According to DFT-r2SCAN, BaCu2Se2 in P-3m1 has an enthalpy of formation of -1.0 eV atom⁻¹.
At the DFT (LDA) level, ZnZr3 in P-6m2 shows an enthalpy of formation of 0.0 eV atom⁻¹.
At the vdW-DF3-opt2 level, CaN2Cl2 in C2/m shows an enthalpy of formation of -1.6 eV atom⁻¹.
According to DFT-PBEsol, Sc3TiN4 in Cmmm has an enthalpy of formation of -2.0 eV atom⁻¹.
At the DFT-PBEsol level, Be1 S1 in P4$_{2}$/mnm shows an enthalpy of formation of -1.1 eV atom⁻¹. In the lab, Be1 S1 (F-43m) shows a formation enthalpy of -56.1 kcal/mol, or -1.22 eV/atom (298 K).
At the MACE-MPA-0 (machine-learned potential) level, NaCaIrH6 in F-43m shows an enthalpy of formation of -0.6 eV atom⁻¹.
At the DFT (LDA) level, K2AgF5 in P4/mmm shows an enthalpy of formation of -2.2 eV atom⁻¹.
According to DFT-r2SCAN, Au2 Ta1 in P6$_{3}$/mmc has an enthalpy of formation of 0.1 eV atom⁻¹.
At the SevenNet-0 (machine-learned potential) level, Li2AgPSe4 in I-42m shows an enthalpy of formation of -0.6 eV atom⁻¹.
According to DFT-r2SCAN, S6 Sn2 Zr1 in R-3 (remark: doubtful: it includes the strain energy of another functional's geometry) has an enthalpy of formation of -0.9 eV atom⁻¹.
At the AM05 level, Ru4 Sc1 V3 in P4/mmm (remark: doubtful: it includes the strain energy of another functional's geometry) shows an enthalpy of formation of -0.3 eV atom⁻¹.
At the DFT-PBEsol level, In1 Sc1 Se3 Zn1 in Cmcm shows an enthalpy of formation of -1.0 eV atom⁻¹.
According to PBEsol+SOC, Al1 Br6 La1 in Fm-3m has an enthalpy of formation of -1.5 eV atom⁻¹.
At the r2SCAN+SOC level, Li1 S1 Te2 in Cm shows an enthalpy of formation of -0.4 eV atom⁻¹.
At the DFT-HSE06 level, Rh3 Sc1 Y2 in P4/mmm shows an enthalpy of formation of -1.1 eV atom⁻¹.
At the WC level, Ca2 Cl1 In1 O3 in P4/nmm (remark: doubtful: it includes the strain energy of another functional's geometry) shows an enthalpy of formation of -2.3 eV atom⁻¹.